Calculated properties

Within r2SCAN+rVV10, Ta_3 on O-terminated TiN(111), O filling every site of the next N layer (most favorable stacked or standing-up configuration) (remark: an idealized termination) is found to have a shortest Ta-Ta distance within the cluster of 2.57 Å, a shortest distance to a surface O atom of 1.97 Å, a net Bader charge on the cluster of 2.57 e, a net Hirshfeld spin moment on the cluster of 1.6 μB and an adhesion energy against the free cluster frozen in this shape (positive if bound) of 7.51 eV. Ta2 cluster on W(110) (most stable isomer lying flat on the surface) was studied in r2SCAN+rVV10, where its shortest Ta-Ta distance within the cluster equals 2.70 Å, its shortest distance to a surface W atom equals 2.55 Å, its net Bader charge on the cluster equals 0.48 e, its net Hirshfeld spin moment on the cluster equals 0.0 μB and its adhesion energy against the free cluster frozen in this shape (positive if bound) equals 12.55 eV. a 5-atom Ta cluster on Cu(100) (lowest flat-lying form) was studied in r2SCAN+rVV10, where its shortest Ta-Ta distance within the cluster equals 2.50 Å, its shortest distance to a surface Cu atom equals 2.46 Å, its net Bader charge on the cluster equals 1.75 e, its net Hirshfeld spin moment on the cluster equals 1.4 μB and its adhesion energy against the free cluster frozen in this shape (positive if bound) equals 14.24 eV. Ta_2 supported on non-terminated Si(100) with a p(2×2) buckled-dimer structure (most stable isomer lying flat on the surface) was studied in r2SCAN+rVV10 (remark: may include a change of the surface itself), where its shortest Ta-Ta distance within the cluster equals 2.47 Å, its shortest distance to a surface Si atom equals 2.59 Å, its net Bader charge on the cluster equals 1.60 e, its net Hirshfeld spin moment on the cluster equals 0.0 μB and its adhesion energy against the free cluster frozen in this shape (positive if bound) equals 9.79 eV. Ta_5 on clean tetragonal W2N(001) (β-Mo2N structure) (most favorable stacked or standing-up configuration) was studied in DFT-PBEsol (remark: the surface is metastable, as it has a lower form), where its shortest Ta-Ta distance within the cluster equals 2.54 Å, its shortest distance to a surface N atom equals 2.03 Å, its net Bader charge on the cluster equals 1.65 e, its net Hirshfeld spin moment on the cluster equals 0.0 μB and its adhesion energy against the free cluster frozen in this shape (positive if bound) equals 19.94 eV. Ta_3 cluster on the bare WC(0001) surface with W as the outermost layer (most stable isomer lying flat on the surface) was studied in r2SCAN+rVV10, where its shortest Ta-Ta distance within the cluster equals 2.62 Å, its shortest distance to a surface W atom equals 2.55 Å, its net Bader charge on the cluster equals 0.53 e, its net Hirshfeld spin moment on the cluster equals 0.0 μB and its adhesion energy against the free cluster frozen in this shape (positive if bound) equals 13.84 eV. Ta5 cluster adsorbed on clean TaC(100) (most favorable stacked or standing-up configuration) was studied in r2SCAN+rVV10, where its shortest Ta-Ta distance within the cluster equals 2.52 Å, its shortest distance to a surface C atom equals 2.02 Å, its net Bader charge on the cluster equals 1.51 e, its net Hirshfeld spin moment on the cluster equals 0.0 μB and its adhesion energy against the free cluster frozen in this shape (positive if bound) equals 18.14 eV. a 2-atom Ta cluster on α-cristobalite SiO2(101) with 4.9 single silanols per nm² (lowest heaped or upright form) was studied in r2SCAN+rVV10, where its shortest Ta-Ta distance within the cluster equals 2.22 Å, its shortest distance to a surface O atom equals 2.18 Å, its net Bader charge on the cluster equals 0.24 e, its net Hirshfeld spin moment on the cluster equals 1.8 μB and its adhesion energy against the free cluster frozen in this shape (positive if bound) equals 1.78 eV.